According to r2SCAN, RbSrIrH₆ (rubidium strontium iridium hydride) in F4̄3m has a B/G ratio of 2.16, a longitudinal wave velocity of 3.40 km/s, a S-wave velocity VS of 1.82 km/s, a Debye sound velocity vD of 2.03 km/s, a Debye characteristic temperature of 252 K and a κL,min of 0.68 W/mK.
According to r2SCAN, intermetallic MgPtBi in F4̄3m (remark: metallic, and in good metals electrons carry most of the heat) has a B/G ratio of 2.80, a longitudinal wave velocity of 3.59 km/s, a S-wave velocity VS of 1.77 km/s, a Debye sound velocity vD of 1.99 km/s, a Debye characteristic temperature of 209 K and a κL,min of 0.50 W/mK.
At the r2SCAN level, intermetallic BaIr₂In₅ in Immm (remark: metallic, and in good metals electrons carry most of the heat) shows a B/G ratio of 2.18, a longitudinal wave velocity of 3.28 km/s, a S-wave velocity VS of 1.75 km/s, a Debye sound velocity vD of 1.95 km/s, a Debye characteristic temperature of 201 K and a κL,min of 0.45 W/mK.
According to r2SCAN, HoRu2P2 in I4/mmm (remark: metallic, and in good metals electrons carry most of the heat) has a B/G ratio of 1.65, a longitudinal wave velocity of 5.95 km/s, a S-wave velocity VS of 3.44 km/s, a Debye sound velocity vD of 3.82 km/s, a Debye characteristic temperature of 457 K and a κL,min of 1.2 W/mK.
At the r2SCAN level, Sr2Mn3Bi2O2 in I4/mmm shows a B/G ratio of 1.53, a longitudinal wave velocity of 3.86 km/s, a S-wave velocity VS of 2.28 km/s, a Debye sound velocity vD of 2.53 km/s, a Debye characteristic temperature of 274 K and a κL,min of 0.62 W/mK.
According to r2SCAN, B1 AgBr has a B/G ratio of 4.49, a longitudinal wave velocity of 3.02 km/s, a S-wave velocity VS of 1.25 km/s, a Debye sound velocity vD of 1.42 km/s, a Debye characteristic temperature of 146 K and a κL,min of 0.37 W/mK. When it is measured, the longitudinal speed of sound is 2.9 km/s and the Debye temperature is 140 K (calorimetric, Debye fit near T = 0.3 theta).
According to r²SCAN+U+rVV10, Co(H₃PO₄)₂(H₂PO₄)₂ in P1̄ has a B/G ratio of 1.89, a longitudinal wave velocity of 4.85 km/s, a S-wave velocity VS of 2.70 km/s, a Debye sound velocity vD of 3.01 km/s, a Debye characteristic temperature of 426 K and a κL,min of 1.3 W/mK.
According to r2SCAN, CaIrPdGe2 in I-4m2 (remark: metallic, and in good metals electrons carry most of the heat) has a B/G ratio of 2.78, a longitudinal wave velocity of 4.24 km/s, a S-wave velocity VS of 2.09 km/s, a Debye sound velocity vD of 2.35 km/s, a Debye characteristic temperature of 265 K and a κL,min of 0.68 W/mK.
According to r2SCAN, intermetallic YSc₃Ir₄ in P4/mmm (remark: metallic, and in good metals electrons carry most of the heat) has a B/G ratio of 2.79, a longitudinal wave velocity of 4.58 km/s, a S-wave velocity VS of 2.26 km/s, a Debye sound velocity vD of 2.53 km/s, a Debye characteristic temperature of 291 K and a κL,min of 0.75 W/mK.
According to r2SCAN, Cs₃B₆H₁₂Se₄Br in P6₃mc has a B/G ratio of 1.57, a longitudinal wave velocity of 2.66 km/s, a S-wave velocity VS of 1.56 km/s, a Debye sound velocity vD of 1.73 km/s, a Debye characteristic temperature of 201 K and a κL,min of 0.49 W/mK.
At the r2SCAN level, Sc₃GaS₆ (scandium gallium sulfide) in Cmc2₁ shows a B/G ratio of 2.11, a longitudinal wave velocity of 6.14 km/s, a S-wave velocity VS of 3.31 km/s, a Debye sound velocity vD of 3.70 km/s, a Debye characteristic temperature of 406 K and a κL,min of 0.97 W/mK.
According to r²SCAN+rVV10, ordered Zr₀.₅Ti₀.₅S₂ in C2/m has a B/G ratio of 1.43, a longitudinal wave velocity of 4.66 km/s, a S-wave velocity VS of 2.80 km/s, a Debye sound velocity vD of 3.10 km/s, a Debye characteristic temperature of 334 K and a κL,min of 0.75 W/mK.